Calculated properties

Ti<sub>3</sub>Te, thin film exposing the (111) face, about 7 Å thick
functional: DFT (r2SCAN)
calculated electronic band gap: 0.00 eV

SnAgY, thin film exposing the (10-10) face, about 8 Å thick
functional: DFT (LDA)
DOS within ~0.2 eV of E<sub>F</sub>: 0.628 states/eV per atom

HfTa2N in P4/nmm, (100) surface, 4.9 Å film
functional: DFT (r2SCAN)
DOS within ~0.2 eV of E<sub>F</sub>: 0.649 states/eV per atom

Mn<sub>2</sub>Ca<sub>2</sub>P<sub>2</sub>N(010) in C2/m, 7.4 Å film
functional: DFT (r2SCAN)
remark: doubtful
γ<sub>surf</sub>: 1.11 J/m2

InSc<sub>2</sub>Y<sub>3</sub>N<sub>6</sub> in P4mm, neutral Y vacancy (VY) (site 2 of 3), 48-atom cell
functional: DFT (r2SCAN)
average outward displacement of the defect's nearest neighbors: 0.167 angstrom
largest atomic shift in the host crystal: 0.257 angstrom

Cr<sub>2</sub>FeSe<sub>4</sub>(010) in C2/m, 5.4 Å film
functional: DFT (r2SCAN)
mean nearest-neighbour (NN) spacing: 2.345 angstrom
extent of the slab's atomic coordinates along the surface normal: 4.200 angstrom
shortest interatomic distance: 2.067 angstrom

Zn<sub>2</sub>MgRb<sub>2</sub>Se<sub>4</sub>(010) in C2/m, 4.0 Å film
functional: DFT (r2SCAN)
γ<sub>surf</sub>: 0.40 J/m2

Ca4Pd2N in I4/mmm, P substituting for N, 1 in 5
functional: DFT (PBEsol)
DOS within ~0.4 eV of E<sub>F</sub>: 0.440 states/eV per atom